First-principles data

Y3TaO7 (yttrium tantalum oxide) (space group P-1)
functional: DFT-r2SCAN
shear modulus: 88.0 GPa
Young's modulus: 224 GPa
Poisson coefficient: 0.27
density: 6.37 g cm⁻³
bulk modulus B: 163 GPa
elastic anisotropy (universal index): 0.22

LaRh3B2 (lanthanum rhodium boride) (space group P6/mmm)
functional: DFT-r2SCAN
average Bader volume of La: 18.4 Å^3
average Bader volume of Rh: 15.7 Å^3
average Bader volume of B: 8.1 Å^3

Cs2B12Cl12 (cesium dodecachlorododecaborate) (space group R-3)
functional: DFT-r2SCAN
average electron effective mass: 1.20 m0

CdPdF6 (cadmium palladium fluoride) (space group R-3)
functional: DFT-r2SCAN
11 component of the elastic stiffness tensor in Voigt notation: 49.8 GPa
12 component of the elastic stiffness tensor in Voigt notation: 12.4 GPa
13 component of the elastic stiffness tensor in Voigt notation: 30.1 GPa
33 component of the elastic stiffness tensor in Voigt notation: 66.7 GPa
44 component of the elastic stiffness tensor in Voigt notation: 32.7 GPa
14 component of the elastic stiffness tensor in Voigt notation: -13.7 GPa

RhPd5 intermetallic (space group Cmmm)
functional: DFT-r2SCAN
unscreened free-electron (Drude) plasma energy: 6.14 eV
smallest principal value of unscreened ħω_p: 5.67 eV
energy of the lowest-lying plasmon: 7.92 eV
Q_LSP (−ε′/ε″) at 633 nm: 0.82
α_s (opaque sample): 24 %
visible light transmission (VLT) through a 10 nm film: 19 %

FePd4Cu5 intermetallic (space group P4/mmm)
functional: DFT-r2SCAN
reflectivity (450 nm): 60 %
reflectivity (550 nm): 63 %
reflectivity (633 nm): 62 %
reflectivity (650 nm): 63 %

La2Cu4ZnSi3 (lanthanum copper zinc silicide) (space group P-4m2)
functional: DFT-r2SCAN
ΔE_f: -0.5 eV per atom

YbYS3 (space group Cmcm)
functional: DFT-r2SCAN
hole effective mass along [001]: 1.2 m0
effective mass of holes in the a direction: 2.3 m0
hole effective mass along b: 5.4 m0

ordered MgHf0.5Zr4.5 (space group P4/mmm)
functional: DFT-r2SCAN
Fermi-level DOS projected onto Hf 5d orbitals (per eV per Hf atom): 0.61
Fermi-level DOS projected onto Zr 4d orbitals (per eV per Zr atom): 1.11

CeRuB2 (space group Pnma)
functional: DFT-r2SCAN
smallest boron–boron separation d_min: 1.72 Å
Ru–B nearest-neighbor distance: 2.25 Å
Ce–B nearest-neighbor distance: 2.71 Å

ZrCuP (zirconium copper phosphide) (space group P-6m2)
functional: DFT-r2SCAN
ratio of absorption cross-section to particle volume for a small sphere suspended in water at wavelengths of 400 to 700 nm: 15 μm²/μm³
ratio of absorption cross-section to particle volume for a small sphere suspended in water at wavelengths of 700 to 1350 nm: 5.2 μm²/μm³

Hf2NbZn intermetallic (space group P4/mmm)
functional: DFT-r2SCAN
imaginary part of the dielectric constant due to interband transitions at 3 eV: 14
imaginary part of the dielectric constant due to interband transitions at 5 eV: 8.5

TiPd6Sn intermetallic (space group P4/mmm)
functional: DFT-r2SCAN
atomic volume: 15 A^3/atom

Ca5Pt2Ag intermetallic (space group I4/mcm)
functional: DFT-r2SCAN
ΔE_f: -0.7 eV per atom

InGaMo2O8 (indium gallium molybdenum oxide) (space group P-3m1)
functional: r2SCAN+U
In-site V_zz: -4.68 ×10²¹ V/m²
η of the EFG at In: 0.00
absolute value of the nuclear quadrupole coupling constant of indium: 87.3 MHz
highest zero-field quadrupole resonance frequency of the In nuclei: 14.6 MHz
Ga-site V_zz: -0.36 ×10²¹ V/m²
η of the EFG at Ga: 0.00

LiAcP4O12 (space group C2/c)
functional: DFT-r2SCAN
atomic volume: 14 A^3/atom